Simulation summary

Crystal & Space group & Theory & Remark & Calculated band gap [eV] & experimental value \\
\hline
Ag₂Se & Cmcm, No. 63 & DFT (r2SCAN) & doubtful & 0.9 & Ag2Se (β, orthorhombic, P212121): band gap 0.15 eV (bulk) \\
SnSTe & P6₃mc, No. 186 & hybrid DFT (HSE06) & - & 0.0 & - \\